Within r2SCAN+D3(BJ), a nanosheet of rhombohedral CaPS$_3$ (No. 148) (2-layer stack) is found to have an ionization energy of 7.10 eV. A film, in (10$\bar{1}$0) orientation, of Ti$_2$NiAl$_3$ (around 9 Å in thickness, indices relative to the ordered structure's axes, outermost Al exchanged for Cu) was studied in WC, where its magnetic moment equals 0.20 Bohr magnetons per atom. Within DFT-PBEsol, BaPt3 (R-3m) is found to have an average DOS within approximately ±0.2 eV of the Fermi level of 0.530 states/eV per atom. Within DFT (LDA), HfTiInAl (I4/mmm) is found to have an average DOS within approximately ±0.4 eV of the Fermi level of 0.754 states/eV per atom. Within r2SCAN+SOC, arsenic incorporated on the sulfur sublattice (next to 2 Sn and 1 Ta) in monoclinic TaSn$_3$S$_4$Se$_4$ (No. 10) (1 out of 8) is found to have an average DOS within approximately ±0.4 eV of the Fermi level of 0.135 states/eV per atom. Neutral antisite gallium on the yttrium sublattice in monoclinic Y$_2$Cu$_2$Ga (No. 12) (supercell of 35 atoms) was studied in DFT-PBEsol, where its average DOS within approximately ±0.4 eV of the Fermi level equals 0.699 states/eV per atom. Within HSE06+D3(BJ), triclinic BaRh$_2$F$_{12}$ (No. 2) is found to have a computed largest energy gap near the Fermi level of 2.183 eV, a computed HOMO-LUMO gap of 1.994 eV and a maximum site-projected spin moment of 1.135 μ_B. The (001) surface of Ga4SiO8 (C2/m) (15.1 Å film) was studied in BEEF-vdW (remark: doubtful: it includes the strain energy of another functional's geometry), where its E$_{surf}$ equals 1.32 J/m2.